| Formula | System | Theory | Remark | Direct multiphonon capture cross-section at 300 K (hole capture at charge 0) [cm²] |
|---|---|---|---|---|
| sapphire (Al2O3) | Bi at the Al position, spin magnetic moments of 1 and 0 μB in charge states +1 and 0, respectively | r2SCAN + one-dimensional multiphonon theory with HSE06 coupling | such values missed their lab check badly, and real capture can be far faster | 1.7e-17 |